DFT results

Task: estimate the PBEsol result for Eu substituting for La in rhombohedral LaGaO3 in R-3c (25% Eu).
Answer: total spin magnetic moment of the cell 6 μ_B and maximum local spin moment 6.097 μ_B

Task: estimate the LDA result for the neutral Zr vacancy (V(Zr)) (next to 5 Te and 8 Zr) in Zr2Te in C2/m, monoclinic (36-atom cell, Zr-rich) (remark: doubtful: it includes the strain energy of another functional's geometry).
Answer: ΔEf 1.73 eV

Q: What does PBEsol give for SnGe3CSi7 in Cm, monoclinic?
A: The formation enthalpy is 0.21 eV per atom.

Task: estimate the PBEsol result for a (010)-oriented surface of V2TaN in C2/m, monoclinic (6.5 Å film).
Answer: electron work function 4.41 eV

Q: What does LDA give for a (110)-oriented surface of AlCoIrHf in F-43m, cubic (6.5 Å film)?
A: The calculated band-gap energy is 0.00 eV.

Q: What does SevenNet-l3i5 (machine-learned potential) give for In4GeS3 in Pmmn (remark: doubtful: it relaxed to a cell whose proportions differ from the given one's by over 8%)?
A: The formation enthalpy is -0.32 eV per atom.

Q: What does r²SCAN give for Fe2O3 in R-3c (remark: doubtful: the run may have ended in a false, metastable or unconverged electronic or spin state)?
A: The net magnetization is 0.40 μ_B/atom.
Experiment gives Fe2O3 (R-3c) a saturation moment per atom of 0.002 μB (α (hematite), in a saturating field, along perpendicular to [111], weak ferromagnetic moment of canted antiferromagnet).

Q: What does vdW-DF3-opt2 give for Ta substituting for Hf (6-fold site) in Hf2Rh in Fd-3m (1 in 16) (remark: doubtful: it includes the strain energy of another functional's geometry)?
A: The substitution energy E_sub is 0.63 eV.

Q: What does r²SCAN give for the (100) surface of TiTa2Si2 in P4/mbm (9.9 Å film)?
A: The mean NN distance is 2.514 Å, the z_max − z_min of the slab's atomic positions is 8.497 Å and the smallest interatomic separation is 2.410 Å.

Q: What does LDA give for Zn2NiSc3 in Cmmm, orthorhombic (remark: doubtful: it includes the strain energy of another functional's geometry)?
A: The formation enthalpy is -0.42 eV per atom.

Task: estimate the r²SCAN result for Ni3Mg5O8 in R-3m, rhombohedral.
Answer: maximum local spin moment 1.645 μ_B

Q: What does r²SCAN give for S replacing N (S(N)) in MnN (manganese mononitride) in I4/mmm, tetragonal (1 in 16)?
A: The DOS near EF (about ±0.4 eV) is 0.302 states/eV per atom, the total spin magnetic moment of the cell is 0.008 μ_B and the maximum local spin moment is 3.578 μ_B.